First-principles data

NaInS$_2$ (R3m) | PBEsol (remark: doubtful) | CBM effective mass: 0.53 m₀
TaMoIr$_2$ (Pmmm) | r²SCAN | dimensionless electron–phonon coupling λ$_{el}$-ph: 0.579 | electron mean free path λ (300 K): 7.222 nm